* aqueous cleavage of the Si-N bond of SiCl(OH)2-NHSiH3 (a cluster model of nitride with leftover Cl) by two HF, associative mechanism, 3 additional explicit waters, preformed etchant complex at 1 mol/L: ωB97M-V/C-PCM//B3LYP-D4 (remark: this method missed its lab check; ωB97M-V's Si-N barriers are far below those from measured etch rates) activation free energy at 25 °C (largest rise from the reactants or any earlier minimum) 57.4 kJ mol⁻¹, log₁₀(k_TST/s⁻¹) per bond (25 °C, [preassociated etchant] = 1 M) 2.7
* amorphous In2O3, In atom (bonded to 5 O; 3.41 Å from the defect) at interstitial H (charge +1; as a hydroxyl; nearest metals In at 2.6 Å, In at 2.6 Å, In at 2.6 Å, In at 2.7 Å and In at 2.8 Å): r2SCAN (remark: such values missed their lab check, which had only other elements; a learned potential made the glass) QCC C_Q for In-115 92 MHz, EFG asymmetry parameter η 0.56
* *CH3O → *HCHO + *H on Ni2Al3(10-11) (Al-terminated): rev-vdW-DF2 (remark: the saddle is mainly another motion than the bond's breaking) carbon-hydrogen distance in the activated complex (bond being broken) 2.89 angstrom, abs(ν_imag) at the TS, rigid slab 79 1/cm, Bader charge on the adsorbate in the transition state (net) -1.24 e, ZPE difference between transition state and initial state -0.19 eV
* a single Bi adatom at a B step (with a triangular microfacet) of Pd(111): transition-state theory on RPBE with PBEsol's prefactor (remark: the same calculation in r2SCAN+rVV10 missed its lab check on barriers; the slab's magnetism may be an artefact) terrace diffusion hop rate per path at 25 °C 2.8e+10 s⁻¹, terrace diffusion hop rate per path at 100 °C 6.3e+10 s⁻¹
* (2×2)-O/Ru(0001) (0.25 ML, hcp hollow), C atom (in C4H11NSi; bonded to 3 H and C; 3.3 Å above the adsorbate-free surface's top heavy atom) of reacted SiH3(NEt2) (split into C4H11NSi (on O and Ru) and 2 × H (on Ru)), surface concentration Γ = 0.99 nm⁻²: PBEsol ΔSCF on r2SCAN+rVV10 geometries (remark: its lab check passed, but had no case like this; other products may be lower; the hole is probably overscreened in this small cell) EB(C 1s) (EF = 0, calibrated to one experimental line) 284.95 eV
* the reaction RuCl2(CO)3* → RuCl(CO)3* + Cl* on Ru/Si-terminated CsCl-type RuSi(110) precovered with 6.2 CH3 per nm², 0.97 nm² cell: rev-vdW-DF2 (remark: this method missed its lab check on clean surfaces' barriers; the barrier may be too high, as the path starts above the reactants' lowest state; the saddle has no imaginary mode on a rigid slab; the surface itself rearranges; the layer rearranges into a higher form than its reference, and a lower one may exist) transition-state level on the energy profile, with the gas-phase reactant as zero -0.75 eV, transition-state destabilisation relative to the clean surface, both energies referenced to the gas (positive = less stable) 2.12 eV
* Ga2O3 (gallium oxide) [C2/m], isostructural with β-Ga2O3, b < c < a setting, β = 104°, [001] compressive loading, remaining stresses relaxed to zero: r2SCAN bond distance r_Ga–O (bond stretched most by the load, compressive strain 10%) 2.016 angstrom
* glassy GeSe, reaction Ge-Se + CH3OH → Ge-OCH3 + H-Se of one molecule with one Ge-Se bond, at one 2.58 Å bond picked as typical, with the attacked Ge bonded to 2 Se and 1 Ge, and the leaving Se to 3 Ge at angles of 92° and 93° to the bond: r2SCAN+rVV10 (remark: a learned potential made the glass; includes a lasting rearrangement of the glass) zero-point energy correction to the pre-reaction complex energy (relative to the free gas and the empty glass) 0.06 eV